Calculated properties

Task: estimate the PBE0-D3(BJ)//ωB97X-D3(BJ) result for the gas-phase dissociative ionization e⁻ + CoFCl(tmeda) → CoF(tmeda)⁺ + Cl + 2 e⁻ (tmeda: tetramethylethylenediamine) (remark: not checked against measurements).
Answer: thermochemical threshold energy at 0 K 9.73 eV

Task: estimate the r2SCAN meta-GGA result for a F–Mg defect pair (F(i)–Mg(Si)) in 4H-carborundum (on the hexagonal site of Si, net spin 0 μB at charge -1 and 1 μB at charge -2, in a metastable form at charge -1) (remark: a lower electronic state was found; one charge is never the lowest (negative U); such energies were too low in their lab check).
Answer: vertical photoionization energy (electron release from charge -2) 2.12 eV and vertical emission energy if radiative (hole capture at charge -2) 0.48 eV

Q: What does r2SCAN+rVV10 give for single Cs atom on free-standing ML h-BN with an N-rich 5-7 tilt grain boundary (N-N bonds, misorientation 21.8°) (at the transition state for passing through)?
A: The deformation energy of the sheet is 10.71 eV.

Q: What does harmonic transition-state theory on RPBE//rev-vdW-DF2 give for the reaction Mo(PhEt)2* → Mo(cyclo[C(CHCH3)CHCHCHCHCH])(PhEt)* + H* on Mo(321) precovered with 0.6 PhEt per nm² (1.67 nm² cell, PhEt: ethylbenzene) (remark: an adsorbate's ring lies on the surface, and has nearly left its metal; may be too fast, as any rise to the separated fragments isn't counted)?
A: The log10 of the forward rate constant in s⁻¹ (200 °C) is 3.6, the log10 of the forward rate constant in s⁻¹ (300 °C) is 5.1 and the log10 of the forward rate constant in s⁻¹ (400 °C) is 6.2.

Task: estimate the DD-r2SCAN + one-dimensional multiphonon theory with HSE06 coupling result for a vacancy–Li defect pair (VO–LiGa) in monoclinic gallium sesquioxide (on the O site with 3 Ga neighbours at a mean 1.91 Å and the Ga site with 6 O neighbours at a mean 2.00 Å, net spin 1 μB at charge -1 and 0 μB at charge -2, in a metastable form at charge -2) (remark: one charge is never the lowest (negative U); one vibration describes it poorly; such values missed their lab check badly, and real capture can be far faster).
Answer: direct multiphonon capture cross-section at 300 K (electron capture at charge -1) 9.6e-15 cm²

Task: estimate the r2SCAN+rVV10 result for the band of the Si-O stretch of OH bonded to Ru and Si (one mode per cell) at the reacting site after the step O-Ru(C5H5)* + H2O → O-Ru(OH)* + CpH (earlier: RuCp2 binds at O-H and loses Cp as CpH) on hydroxylated α-cristobalite SiO2(101) (single silanols, 4.9 OH/nm²) (1.6 nm² cell) (remark: such values missed their lab check in r2SCAN+rVV10; the product may have lower forms).
Answer: harmonic wavenumber 843 cm-1 and harmonic wavenumber with D in place of H 853 cm-1

Task: estimate the PBEsol ΔSCF on r2SCAN geometries result for an O atom (bonded to 2 Si at 1.61 to 1.65 Å with an angle of 144°; 2.7 Å from the defect's centre; 4.7 Å into the amorphous SiO2 from the electrode's outer plane) at N on O's site (2.1 Å into the amorphous SiO2 from the electrode's outer plane) in a stack of amorphous HfO2 and amorphous SiO2 between TiN(001) electrodes with 1.7 more O per nm² (remark: atoms' shifts narrowly missed their lab check; one small model of the interface; the stack has a lower, rebuilt form).
Answer: core-level O 1s binding-energy shift (relative to the same atom without the defect) -0.36 eV, initial-state part of the O 1s shift (relative to the same atom without the defect) -0.22 eV and final-state (screening) part of the O 1s shift (relative to the same atom without the defect) -0.14 eV

Task: estimate the HSE06 hybrid DFT result for P on Si's site next to a vacancy of Si in HfSiO4 (I41/amd) (charge 0, spin 1/2, about C1 symmetry, nucleus: Hf with 8 O at 1.96 to 2.41 Å, 3.18 Å from the atom with the most spin) (remark: the isotropic part lacks core polarization).
Answer: isotropic ¹⁷⁷Hf hyperfine coupling a -5.40 MHz and axial ¹⁷⁷Hf hyperfine coupling b (A∥ = a + 2b) -0.23 MHz